{"formula": "Sr2Ag2C12Se3", "sg": "P3, trigonal", "xc": "r2SCAN+rVV10", "net magnetic moment μ [Bohr magnetons per atom]": 0.00}
{"formula": "Sr2GaOsO6", "sg": "P4/mmm", "xc": "r2SCAN", "net magnetic moment μ [Bohr magnetons per atom]": 0.26}
{"formula": "MgAu4Sn5", "sg": "P3m1, trigonal", "xc": "r2SCAN", "net magnetic moment μ [Bohr magnetons per atom]": 0.00}
{"formula": "YCrFeGe2", "sg": "I-4m2, tetragonal", "xc": "r2SCAN", "net magnetic moment μ [Bohr magnetons per atom]": 0.00}
{"formula": "Ba3TiRe2O9", "sg": "Amm2, orthorhombic", "xc": "r2SCAN+U", "net magnetic moment μ [Bohr magnetons per atom]": 0.00}
{"formula": "RaPtO3", "sg": "P63mc", "xc": "r2SCANh", "net magnetic moment μ [Bohr magnetons per atom]": 0.00}
{"formula": "NiPtO2", "sg": "R-3m, rhombohedral", "xc": "r2SCAN", "net magnetic moment μ [Bohr magnetons per atom]": 0.26}
{"formula": "BaCo2Al9", "sg": "P6/mmm, hexagonal", "xc": "r2SCAN", "net magnetic moment μ [Bohr magnetons per atom]": 0.00}
{"formula": "Na2Li6PtO6", "sg": "R-3, rhombohedral", "xc": "r2SCAN", "net magnetic moment μ [Bohr magnetons per atom]": 0.00}
{"formula": "Gd3Co4Zn2Si6", "sg": "I4/mmm", "xc": "r2SCAN", "net magnetic moment μ [Bohr magnetons per atom]": 0.59}
{"formula": "ZrBe2", "sg": "I41/amd, tetragonal", "xc": "r2SCAN", "net magnetic moment μ [Bohr magnetons per atom]": 0.00}
{"formula": "TaFeP", "sg": "Pnma, orthorhombic", "xc": "PBE", "net magnetic moment μ [Bohr magnetons per atom]": 0.00}
{"formula": "LT-dimagnesium nickel tetrahydride", "xc": "r2SCAN+rVV10", "net magnetic moment μ [Bohr magnetons per atom]": 0.00}
{"formula": "Li3V2O5", "sg": "P-1, triclinic", "xc": "r2SCAN+U", "remark": "the magnetic order is undecided", "net magnetic moment μ [Bohr magnetons per atom]": 0.10}
{"formula": "Mg2H(BH4)3", "sg": "R32, rhombohedral", "xc": "r2SCAN", "net magnetic moment μ [Bohr magnetons per atom]": 0.00}
{"formula": "Ba3CoO4", "sg": "P21/m, monoclinic", "xc": "r2SCAN+U", "net magnetic moment μ [Bohr magnetons per atom]": 0.38}
{"formula": "copper(I) hexafluoroarsenate (CuAsF6)", "sg": "R-3m, rhombohedral", "xc": "r2SCAN", "net magnetic moment μ [Bohr magnetons per atom]": 0.00}
{"formula": "Ti3Os2Ir", "sg": "P-3m1, trigonal", "xc": "r2SCAN", "net magnetic moment μ [Bohr magnetons per atom]": 0.00}
{"formula": "LiMnVO4", "sg": "Imma, orthorhombic", "xc": "r2SCAN+U", "net magnetic moment μ [Bohr magnetons per atom]": 0.00}
{"formula": "K2(HF)4F2·H2O", "sg": "C2", "xc": "r2SCAN+rVV10", "net magnetic moment μ [Bohr magnetons per atom]": 0.00}
{"formula": "Lu4AgCu3O12", "sg": "Pm, monoclinic", "xc": "PBEsol", "net magnetic moment μ [Bohr magnetons per atom]": 0.00}
{"formula": "SrY2BeO5", "sg": "Ima2, orthorhombic", "xc": "r2SCAN", "net magnetic moment μ [Bohr magnetons per atom]": 0.00}
{"formula": "Ti3Ga", "sg": "Pm-3n, cubic", "xc": "PBE", "net magnetic moment μ [Bohr magnetons per atom]": 0.00}
{"formula": "AuMoF8", "sg": "I-4m2, tetragonal", "xc": "r2SCAN+U", "net magnetic moment μ [Bohr magnetons per atom]": 0.00}